{"compound": "CdGaSbS", "space_group": "R3m, No. 160", "system": "300 K", "method": "r2SCAN+rVV10", "Λ_median of heat-carrying phonons [nm]": 130, "median group velocity vg of the heat carriers [km/s]": 2.1, "median phonon scattering time for heat-carrying modes [ps]": 63}
{"compound": "BiCu₂O₂(PO₄)", "space_group": "Pnma, No. 62", "system": "600 K", "method": "r2SCAN", "Λ_median of heat-carrying phonons [nm]": 3.3, "median group velocity vg of the heat carriers [km/s]": 2.0, "median phonon scattering time for heat-carrying modes [ps]": 2.3}
{"compound": "BaNdGaO₄", "space_group": "P2₁2₁2₁, No. 19", "system": "600 K", "method": "r2SCAN", "Λ_median of heat-carrying phonons [nm]": 16, "median group velocity vg of the heat carriers [km/s]": 2.5, "median phonon scattering time for heat-carrying modes [ps]": 5.1}
{"compound": "Li₂NiO₂", "space_group": "Immm, No. 71", "system": "600 K", "method": "r2SCAN+U", "Λ_median of heat-carrying phonons [nm]": 17, "median group velocity vg of the heat carriers [km/s]": 4.6, "median phonon scattering time for heat-carrying modes [ps]": 3.5}